Calculated properties

PET-OMAD-S (machine-learned potential) gives RhAl6Ge2 [P-62m] an elastic modulus C44 of 36.71 GPa, a VRH Poisson's ratio of 0.300, a longitudinal sound speed in the polycrystalline material of 5.552 km/s, a shear sound speed (polycrystalline) of 2.966 km/s and a Debye temperature ΘD from the average sound velocity of 388.5 K.
PBEsol gives CuGaRhTi [F4̄3m, No. 216] an elastic modulus C44 of 81.76 GPa and a VRH Poisson's ratio of 0.406.
MACE-MPA-0 (machine-learned potential) gives Bi₂CaO₆ [P3̄1m, No. 162] an elastic modulus C44 of 32.37 GPa, a VRH Poisson's ratio of 0.306, a longitudinal sound speed in the polycrystalline material of 4.393 km/s, a shear sound speed (polycrystalline) of 2.321 km/s and a Debye temperature ΘD from the average sound velocity of 310.5 K.
SevenNet-l3i5+D3(BJ) (machine-learned potential) gives InLuO₆Zn₃ [R3m, No. 160] an elastic modulus C44 of 39.99 GPa, a VRH Poisson's ratio of 0.355, a longitudinal sound speed in the polycrystalline material of 5.424 km/s, a shear sound speed (polycrystalline) of 2.574 km/s and a Debye temperature ΘD from the average sound velocity of 364.8 K.
PET-OMat-S (machine-learned potential) gives Cd₃Pt₂ [P3̄m1, No. 164] an elastic modulus C44 of 23.21 GPa, a VRH Poisson's ratio of 0.380, a longitudinal sound speed in the polycrystalline material of 3.400 km/s, a shear sound speed (polycrystalline) of 1.497 km/s and a Debye temperature ΘD from the average sound velocity of 183.8 K.
MACE-MPA-0 (machine-learned potential) gives BaCuSn [P63/mmc] an elastic modulus C44 of 19.00 GPa, a VRH Poisson's ratio of 0.320, a longitudinal sound speed in the polycrystalline material of 3.041 km/s, a shear sound speed (polycrystalline) of 1.566 km/s and a Debye temperature ΘD from the average sound velocity of 167.2 K.
SevenNet-0 (machine-learned potential) gives VRuCoSi3 [R3m] an elastic modulus C44 of 14.92 GPa, a VRH Poisson's ratio of 0.472, a longitudinal sound speed in the polycrystalline material of 5.891 km/s, a shear sound speed (polycrystalline) of 1.349 km/s and a Debye temperature ΘD from the average sound velocity of 188.8 K.
PET-OMat-S (machine-learned potential) predicts that BaMgAg2 [R-3m] has an elastic modulus C44 of 11.35 GPa, a VRH Poisson's ratio of 0.312, a longitudinal sound speed in the polycrystalline material of 3.106 km/s, a shear sound speed (polycrystalline) of 1.622 km/s and a Debye temperature ΘD from the average sound velocity of 175.8 K.